First-principles data

## Sc-Cu-Zn compound ScCu<sub>2</sub>Zn<sub>10</sub> [P-1, triclinic], V<sub>Zn</sub><sup>0</sup> (14-fold site), 26-atom cell
r2SCAN results
mean outward shift of the defect site's first shell of neighbours: -0.008 Å
largest shift of a host atom: 0.086 Å

## vanadium tungsten nitride V<sub>2</sub>W<sub>3</sub>N<sub>5</sub> [P-6m2, hexagonal], neutral vanadium-on-W antisite (site 2 of 2), 40-atom cell
r2SCAN results
mean outward shift of the defect site's first shell of neighbours: -0.038 Å
largest shift of a host atom: 0.061 Å

## titanium iron cobalt antimonide Ti<sub>2</sub>FeCoSb<sub>2</sub> [I-42d, tetragonal], Fe<sub>Co</sub><sup>0</sup>, 24-atom cell
r2SCAN results
remark: doubtful
mean outward shift of the defect site's first shell of neighbours: 0.023 Å
largest shift of a host atom: 0.045 Å

## Pt-Cu compound Pt<sub>2</sub>Cu<sub>3</sub> [P4<sub>2</sub>/m, tetragonal], V<sub>Pt</sub><sup>0</sup>, 40-atom cell
r2SCAN results
mean outward shift of the defect site's first shell of neighbours: -0.050 Å
largest shift of a host atom: 0.083 Å

## ordered Ga<sub>0.25</sub>Al<sub>0.75</sub>As [R3m, rhombohedral], V<sub>Al</sub><sup>0</sup> (site 3 of 3), under -2% of biaxial strain in the (0001) plane ({111} on the underlying cubic axes), 32-atom cell
PBEsol results
mean outward shift of the defect site's first shell of neighbours: -0.199 Å
largest shift of a host atom: 0.279 Å

## HgS [P42/mnm], neutral S-on-Hg antisite, 32-atom cell
r2SCAN results
mean outward shift of the defect site's first shell of neighbours: 0.075 Å
largest shift of a host atom: 0.441 Å

## CuGePSe [R3m], neutral Ge vacancy, 28-atom cell
r2SCAN results
mean outward shift of the defect site's first shell of neighbours: -0.120 Å
largest shift of a host atom: 0.162 Å

## magnesium lead tin selenide MgPbSnSe<sub>3</sub> [P3m1, trigonal], V<sub>Se</sub><sup>0</sup> (next to 3 Pb and 3 Sn), 54-atom cell
r2SCAN results
mean outward shift of the defect site's first shell of neighbours: -0.139 Å
largest shift of a host atom: 0.343 Å

## Ti-Nb-Pt compound Ti<sub>4</sub>Nb<sub>3</sub>Pt<sub>2</sub> [P-3m1, trigonal], V<sub>Ti</sub><sup>0</sup> (next to 4 Nb, 4 Pt and 6 Ti), 36-atom cell
r2SCAN results
mean outward shift of the defect site's first shell of neighbours: -0.034 Å
largest shift of a host atom: 0.189 Å

## strontium gold aluminum germanide Sr<sub>2</sub>Au<sub>4</sub>Al<sub>3</sub>Ge [P-4m2, tetragonal], Al<sub>Ge</sub><sup>0</sup>, 40-atom cell
r2SCAN results
mean outward shift of the defect site's first shell of neighbours: -0.042 Å
largest shift of a host atom: 0.062 Å

## skutterudite ThPt<sub>4</sub>Ge<sub>12</sub>, V<sub>Ge</sub><sup>0</sup>, 34-atom cell
r2SCAN results
mean outward shift of the defect site's first shell of neighbours: 0.143 Å
largest shift of a host atom: 0.254 Å

## Ca<sub>2</sub>AgO<sub>6</sub>I [R3, rhombohedral], V<sub>Ca</sub><sup>0</sup> (site 2 of 2), 30-atom cell
PBEsol results
mean outward shift of the defect site's first shell of neighbours: 0.133 Å
largest shift of a host atom: 0.966 Å

## potassium lead iridium hydride KPbIrH<sub>6</sub> [P3m1, trigonal], V<sub>K</sub><sup>0</sup>, 72-atom cell
r2SCAN results
mean outward shift of the defect site's first shell of neighbours: -0.050 Å
largest shift of a host atom: 0.714 Å

## Si<sub>6</sub>C<sub>5</sub>Ge [Pm, monoclinic], V<sub>C</sub><sup>0</sup> (site 3 of 5), 24-atom cell
r2SCAN results
mean outward shift of the defect site's first shell of neighbours: -0.047 Å
largest shift of a host atom: 0.305 Å

## Ca-Mg-Y compound CaMg<sub>6</sub>Y [P-6m2, hexagonal], Y<sub>Mg</sub><sup>0</sup> (site 1 of 2), 48-atom cell
r2SCAN results
mean outward shift of the defect site's first shell of neighbours: 0.049 Å
largest shift of a host atom: 0.133 Å

## indium gallium antimonide In<sub>6</sub>GaSb<sub>7</sub> [P1, triclinic], V<sub>In</sub><sup>0</sup> (site 4 of 6), 28-atom cell
r2SCAN results
mean outward shift of the defect site's first shell of neighbours: -0.350 Å
largest shift of a host atom: 0.384 Å

## Mg<sub>2</sub>Zn<sub>4</sub>S<sub>3</sub>Se<sub>3</sub> [Cm, monoclinic], V<sub>Zn</sub><sup>0</sup> (site 4 of 4), 24-atom cell
PBEsol results
mean outward shift of the defect site's first shell of neighbours: -0.050 Å
largest shift of a host atom: 0.097 Å

## RhAgTe4 [P2/m], neutral Te vacancy (4-fold site), 24-atom cell
r2SCAN results
mean outward shift of the defect site's first shell of neighbours: -0.080 Å
largest shift of a host atom: 0.512 Å

## Cu2MoO5 [C2/m], neutral O vacancy (4-fold site), 32-atom cell
r2SCAN results
mean outward shift of the defect site's first shell of neighbours: 0.105 Å
largest shift of a host atom: 0.345 Å

## ordered CaMg<sub>0.5</sub>Zn<sub>1.5</sub> [P6<sub>3</sub>/mmc, hexagonal], V<sub>Mg</sub><sup>0</sup>, 36-atom cell
r2SCAN results
mean outward shift of the defect site's first shell of neighbours: -0.029 Å
largest shift of a host atom: 0.079 Å

## Al<sub>5</sub>NAs<sub>4</sub> [Cm, monoclinic], As<sub>Al</sub><sup>0</sup> (site 2 of 5), 50-atom cell
r2SCAN results
mean outward shift of the defect site's first shell of neighbours: 0.120 Å
largest shift of a host atom: 0.206 Å

## La-Pd compound LaPd<sub>7</sub> [Fm-3m, cubic], Pd<sub>La</sub><sup>0</sup>, 32-atom cell
r2SCAN results
mean outward shift of the defect site's first shell of neighbours: -0.075 Å
largest shift of a host atom: 0.075 Å

## Ti-Pd-Ni-Ga compound TiPdNiGa [F-43m, cubic], V<sub>Ga</sub><sup>0</sup>, 32-atom cell
r2SCAN results
mean outward shift of the defect site's first shell of neighbours: -0.088 Å
largest shift of a host atom: 0.159 Å

## HfZrSe2Te2 [P-3m1], neutral Zr vacancy, 48-atom cell
r2SCAN+D3(BJ) results
remark: doubtful: the cell, or its vacuum, may be too small for this result
mean outward shift of the defect site's first shell of neighbours: 0.125 Å
largest shift of a host atom: 0.467 Å